The (110) surface of Bi3AsS6 in Cmc21 (ending in S over Bi, from the bulk band edges) was studied in hybrid DFT (HSE06), where its electron affinity equals 3.96 eV.

Within DFT (r2SCAN), the (102) surface of BaPr2MnS5 in I4/mcm (ending in Pr over S, from the bulk band edges) (remark: 4f levels left out) is found to have an electron affinity of 3.47 eV.

The (10-11) surface of LiMg4Ru2H13 in P63/mmc (ending in MgH over MgH3, from the bulk band edges) was studied in DFT (r2SCAN), where its electron affinity equals 2.20 eV.

Within r²SCAN+U, the (101̄) monoclinic Ag1 O7 P2 V1 surface in P2₁/c, monoclinic (top layer O (out of PO), then O, P (out of PO), O, O, P, 3 O, AgV, AgV, 3 O, P, O, O and PO, from the bulk band edges) is found to have an electron affinity of 5.18 eV.

the (110) orthorhombic La5 N9 Si3 surface in Cmce, orthorhombic (top layer half a layer of La₄N₄, then La, from the bulk band edges) was studied in hybrid DFT (HSE06), where its electron affinity equals 0.36 eV.

the (110) tetragonal Ag2 Ga1 In1 S4 surface in I4̄, tetragonal (top layer S, then AgIn, from the bulk band edges) was studied in DFT (r2SCAN), where its electron affinity equals 4.80 eV.

Within hybrid DFT (HSE06), the (10-1) surface of Ge2TeS in P21/m (ending in Te over Ge, from the bulk band edges) is found to have an electron affinity of 3.84 eV.

Within DFT (r2SCAN), the (001) scheelite-type CaMoO₄ surface in I4₁/a, tetragonal (top layer 2 O, then CaMo, from the bulk band edges) is found to have an electron affinity of 3.99 eV.